Simulation summary

## thermal ALD of rhodium films on the (211) face of rhodium by successive exposures to [Rh(η5-C5H4Et)(η4-1,3-cyclohexadiene)], O3 and H2, doses: 10 Pa for 2 s then 100 Pa for 10 s then 100 Pa for 10 s, with 5 s purges, chd: 1,3-cyclohexadiene
a mean-field microkinetic model on RPBE//rev-vdW-DF2 (worse than guessing on published processes) results
remark: this model missed its lab check; every site acts as a step edge in the model; the precursor already loosens a ligand as it lands; the model has no sink for the precursor's carbon, so any that stays limits growth; saturation is unsure, as dense layers rebuild the surface; unlimited, CVD-like growth from an endless supply of gas, with solid C favoured
net Rh GPC at 200 °C: 2.8 atoms/nm²
net Rh GPC at 300 °C: 1.9 atoms/nm²